Computed values

LAK ΔSCF on r²SCAN geometries gives a Hf atom (bonded to 7 O at 2.07 to 2.48 Å and 1 Cl at 2.76 Å; bonded to the added Cl; 3.4 Å into the amorphous HfO2 from the electrode's outer plane) at Cl on O's site (2.3 Å into the amorphous HfO2 from the electrode's outer plane) in a stack of TiN(001)/amorphous HfO2/TiN(001) with an excess of 5.2 O atoms nm⁻² (remark: atoms' shifts narrowly missed their lab check; one small model of the interface; the stack has a lower, rebuilt form; a final state screened by an electron from the metal, up to 1 eV under the poorly screened one; the frozen core made Hf's shifts 21% too large in test molecules) a core-level Hf 4f binding-energy shift (relative to the same atom without the defect) of -0.05 eV. r²SCAN ΔSCF gives a hydrogen interstitial complexed with a nitrogen interstitial in monoclinic hafnium oxide [P21/c] (charge 0, atom: Hf with 7 O at 2.11 to 2.25 Å and 1 N at 2.20 Å, 2.2 Å from the defect) (remark: such values missed their lab check, which had only other elements; the frozen core may make Hf's shifts 10 to 20% too large) a core-level Hf 4f binding-energy shift (relative to the perfect crystal) of 0.01 eV, an initial-state part of the Hf 4f shift (relative to the perfect crystal) of 0.10 eV and a final-state (screening) part of the Hf 4f shift (relative to the perfect crystal) of -0.09 eV.